Task: estimate the r²SCAN result for a (001)-oriented Ni4GaAl2 surface (I4/mmm) (spin-unpolarized).
Answer: surface energy σ 1.93 J/m²

Q: What does r²SCAN give for a (100)-oriented TlAuO2 surface (Cmcm)?
A: The surface energy σ is 0.16 J/m².

Q: What does r²SCAN give for a (21-1)-oriented BaSbTe3 surface (P2_1/c)?
A: The surface energy σ is 0.26 J/m².

Q: What does r²SCAN give for a (10-13)-oriented NbMn4P5 surface (P-6m2) (remark: perhaps lowered by a distortion)?
A: The surface energy σ is 1.44 J/m².

Task: estimate the r²SCAN result for a (010)-oriented SRO surface (Pnma).
Answer: surface energy σ 1.34 J/m²

Task: estimate the r²SCAN result for a (310)-oriented Tl2SnGeTe4 surface (I-42m).
Answer: surface energy σ 0.17 J/m²

Q: What does r²SCAN give for a (112)-oriented Fe2RuGe7 surface (I4/mmm)?
A: The surface energy σ is 1.05 J/m².

Task: estimate the r2SCAN+rVV10 result for a (40-1)-oriented Co2PdTa4Se12 surface (C2/m) (spin-unpolarized).
Answer: surface energy σ 0.28 J/m²

Task: estimate the r²SCAN result for a (102)-oriented BePdW2O8 surface (P4_2/m) (remark: perhaps lowered by a distortion).
Answer: surface energy σ 0.48 J/m²

Task: estimate the r²SCAN result for the (10-14) surface of CrMoO3 (R3c) (remark: may be polar).
Answer: surface energy σ 1.68 J/m²

Task: estimate the r2SCAN+rVV10 result for the (10-17) surface of CsBiTe2 (R-3m).
Answer: surface energy σ 0.33 J/m²

Q: What does r²SCAN give for a (01-12)-oriented Fe9Si surface (R-3m)?
A: The surface energy σ is 2.52 J/m².

Q: What does r²SCAN give for a (010)-oriented Rb2Se2O7 surface (P1)?
A: The surface energy σ is 0.14 J/m².

Task: estimate the r2SCAN+rVV10 result for a (110)-oriented Fr2Te surface (Pnma).
Answer: surface energy σ 0.27 J/m²

Q: What does r²SCAN give for a (110)-oriented NiTi6N7 surface (I4/mmm)?
A: The surface energy σ is 1.43 J/m².

Q: What does r²SCAN give for the (201) surface of Nb6Mn6ZnGaSi4 (C2/m)?
A: The surface energy σ is 2.14 J/m².